First-principles data

tetragonal P42/nmc ZrO₂ co-doped with Ga on 12.5% of cation sites and F on 6.25% of anion sites, fully relaxed, single Zr₂₈Ga₄O₆₀F₄ SQS by r2SCAN+rVV10 → mean Bader charge of Ga 2.01 e, mean Bader charge of Zr 2.69 e, mean Bader charge of O -1.34 e, mean Bader charge of F -0.81 e
layered hexagonal (held flat) GaN with B on 25% of the cation sites, stress-free, one quasi-random Ga36B12N48 cell by r2SCAN+rVV10 → mean Bader charge of Ga 1.68 e, mean Bader charge of B 2.26 e, mean Bader charge of N -1.83 e
random wurtzite Ga0.833In0.167N alloy by DFT-r2SCAN → mean Bader charge of Ga 1.66 e, mean Bader charge of In 1.57 e, mean Bader charge of N -1.65 e
(Be, Si)-codoped w-GaN with Be on 25% and Si on 25% of cation sites, fully relaxed, single Ga₂₄Be₁₂Si₁₂N₄₈ SQS by r2SCAN+rVV10 → mean Bader charge of Ga 1.67 e, mean Bader charge of Be 1.73 e, mean Bader charge of Si 3.15 e, mean Bader charge of N -2.06 e
magnesium and zirconium co-doped GaN, hexagonal BN-like polymorph with planarity enforced, 4.17% and 4.17% of cation sites respectively, fully relaxed, single Ga₄₄Mg₂Zr₂N₄₈ SQS by r2SCAN+rVV10 → mean Bader charge of Ga 1.70 e, mean Bader charge of Mg 1.71 e, mean Bader charge of Zr 2.34 e, mean Bader charge of N -1.73 e
layered hexagonal (held flat) GaN with Mg on 8.33% of the cation sites and Hf on 8.33% of the cation sites, stress-free, one quasi-random Ga40Mg4Hf4N48 cell by r2SCAN+rVV10 → mean Bader charge of Ga 1.69 e, mean Bader charge of Mg 1.71 e, mean Bader charge of Hf 2.37 e, mean Bader charge of N -1.75 e
random zinc-blende GaAs0.25Sb0.75 alloy by DFT-r2SCAN → mean Bader charge of Ga 0.47 e, mean Bader charge of As -0.73 e, mean Bader charge of Sb -0.39 e
zb-GaN:Li,Zr with Li on 4.17% and Zr on 8.33% of cation sites, fully relaxed, single Ga₄₂Zr₄Li₂N₄₈ SQS by r2SCAN+rVV10 → mean Bader charge of Ga 1.64 e, mean Bader charge of Li 0.87 e, mean Bader charge of Zr 2.28 e, mean Bader charge of N -1.66 e
layered hexagonal GaN alloyed with B (4.17% of the cation sublattice), flat layers imposed, on a wurtzite-phase (0001) template at +3% epitaxial strain, single quasirandom Ga₄₆B₂N₄₈ supercell by r2SCAN+rVV10 → mean Bader charge of Ga 1.70 e, mean Bader charge of B 2.26 e, mean Bader charge of N -1.72 e
layered hexagonal GaN alloyed with Lu (41.7% of the cation sublattice), flat layers imposed, fully relaxed, single Ga₂₈Lu₂₀N₄₈ SQS by r2SCAN+rVV10 → mean Bader charge of Ga 1.63 e, mean Bader charge of Lu 1.96 e, mean Bader charge of N -1.76 e
zinc-blende-type GaN alloyed with Sc at a cation fraction of 33.3%, fully relaxed, single Ga₃₂Sc₁₆N₄₈ SQS by r2SCAN+rVV10 → mean Bader charge of Ga 1.62 e, mean Bader charge of Sc 1.88 e, mean Bader charge of N -1.71 e
zinc-blende-type GaN alloyed with La at a cation fraction of 33.3%, fully relaxed, single Ga₃₂La₁₆N₄₈ SQS by r2SCAN+rVV10 → mean Bader charge of Ga 1.58 e, mean Bader charge of La 1.81 e, mean Bader charge of N -1.66 e
zinc-blende-type GaN alloyed with La at a cation fraction of 4.17%, fully relaxed, single Ga₄₆La₂N₄₈ SQS by r2SCAN+rVV10 → mean Bader charge of Ga 1.64 e, mean Bader charge of La 1.84 e, mean Bader charge of N -1.65 e
layered hexagonal GaN alloyed with Sb (4.17% of the cation sublattice), flat layers imposed, fully relaxed, single Ga₄₆Sb₂N₄₈ SQS by r2SCAN+rVV10 → mean Bader charge of Ga 1.69 e, mean Bader charge of Sb 1.62 e, mean Bader charge of N -1.69 e
zinc-blende-type Ga₀.₇₅Sc₀.₂₅N alloyed with La at a cation fraction of 4.17%, fully relaxed, single Ga₃₄Sc₁₂La₂N₄₈ SQS by r2SCAN+rVV10 → mean Bader charge of Ga 1.62 e, mean Bader charge of Sc 1.87 e, mean Bader charge of La 1.82 e, mean Bader charge of N -1.69 e
zb-GaN:Li,Zr with Li on 2.08% and Zr on 4.17% of cation sites, fully relaxed, single Ga₄₅Zr₂LiN₄₈ SQS by r2SCAN+rVV10 → mean Bader charge of Ga 1.65 e, mean Bader charge of Li 0.87 e, mean Bader charge of Zr 2.28 e, mean Bader charge of N -1.66 e
monoclinic (P21/c) ZrO2 with Ga on 6.25% of the cation sites and compensating vacancies on 1.56% of the O sites, clamped to the polar phase's (001) plane at -2% biaxial strain, in its own lowest orientation, one quasi-random Zr30Ga2O63 cell by r2SCAN+rVV10 → mean Bader charge of Ga 2.00 e, mean Bader charge of Zr 2.67 e, mean Bader charge of O -1.34 e
Hf₀.₅Zr₀.₅O₂:Ga (Pca2₁, 6.25% cation-site substitution, 1.56% of O sites vacant for charge balance), (111) growth plane, -1% biaxial strain, disorder represented by a single quasi-random Hf₁₅Zr₁₅Ga₂O₆₃ supercell by r2SCAN+rVV10 → mean Bader charge of Ga 2.01 e, mean Bader charge of Hf 2.73 e, mean Bader charge of Zr 2.69 e, mean Bader charge of O -1.35 e
(Li, Nb)-codoped w-GaN with Li on 4.17% and Nb on 4.17% of cation sites, fully relaxed, single Ga₄₄Li₂Nb₂N₄₈ SQS by r2SCAN+rVV10 → mean Bader charge of Ga 1.66 e, mean Bader charge of Li 0.87 e, mean Bader charge of Nb 2.38 e, mean Bader charge of N -1.66 e
wurtzite GaN with Sr on 25% of the cation sites and Hf on 25% of the cation sites, stress-free, one quasi-random Ga24Sr12Hf12N48 cell by r2SCAN+rVV10 → mean Bader charge of Ga 1.61 e, mean Bader charge of Sr 1.45 e, mean Bader charge of Hf 2.27 e, mean Bader charge of N -1.73 e
wurtzite Ga0.75Sc0.25N with Al on 25% of the cation sites, stress-free, one quasi-random Ga24Sc12Al12N48 cell by r2SCAN+rVV10 → mean Bader charge of Ga 1.64 e, mean Bader charge of Al 2.50 e, mean Bader charge of Sc 1.89 e, mean Bader charge of N -1.92 e
Zn/Si co-doped rocksalt GaN with 8.33% Zn and 8.33% Si on the cation sites, fully relaxed, single Ga₄₀Zn₄Si₄N₄₈ SQS by r2SCAN+rVV10 → mean Bader charge of Ga 1.76 e, mean Bader charge of Si 3.10 e, mean Bader charge of Zn 1.22 e, mean Bader charge of N -1.83 e
layered hexagonal GaN alloyed with Sc (50% of the cation sublattice), flat layers imposed, on a wurtzite-phase (0001) template at -2% epitaxial strain, single quasirandom Ga₂₄Sc₂₄N₄₈ supercell by r2SCAN+rVV10 → mean Bader charge of Ga 1.67 e, mean Bader charge of Sc 1.86 e, mean Bader charge of N -1.76 e
beryllium and tin co-doped GaN, hexagonal BN-like polymorph with planarity enforced, 16.7% and 16.7% of cation sites respectively, fully relaxed, single Ga₃₂Be₈Sn₈N₄₈ SQS by r2SCAN+rVV10 → mean Bader charge of Ga 1.68 e, mean Bader charge of Be 1.74 e, mean Bader charge of Sn 2.12 e, mean Bader charge of N -1.76 e